HSE06 hybrid DFT gives the calcium molybdenum oxide CaMoO$_3$ (No. 140) (remark: doubtful: it includes the strain energy of another functional's geometry) an energy of formation of -2.33 eV/atom. Experiment gives CaMoO3 (Pnma) a formation enthalpy of -1238 kJ/mol.
rVV10 predicts that CCl$_3$F$_3$Si (No. 12) (uniaxially strained by +1.6% along [100]) (remark: doubtful) has a hole mass (harmonic mean over directions) of 2.477 m_e.
HSE06 hybrid DFT predicts that Zn$_4$CoIr$_7$ intermetallic (No. 5) has a computed band gap of 0.00 eV.
DFT-LDA gives the tin platinum telluride Sn$_2$PtTe$_6$ (No. 164) (-2.4% (10$\bar{1}$0) biaxial strain) a density of states within about 0.2 eV of the Fermi level of 0.435 states/eV per atom.
WC predicts that the aluminum indium nitride Al$_9$In$_3$N$_2$ (No. 164) (with the lattice vectors of Sc$_9$In$_3$N$_2$) has a density of states within about 0.4 eV of the Fermi level of 0.372 states/eV per atom.
HSEsol gives CrAs2Se6 (R3) (+2.4% biaxial strain in the (0001) plane) a net moment of 0.22 μB/atom.
AM05 predicts that YPtSiGe (Cmcm) (remark: doubtful: it includes the strain energy of another functional's geometry) has an energy relative to the C2/m order of -57.05 meV/atom.
rev-vdW-DF2 gives the platinum silver bromide PtAgBr$_6$ (No. 12) an energy of formation of -0.47 eV/atom.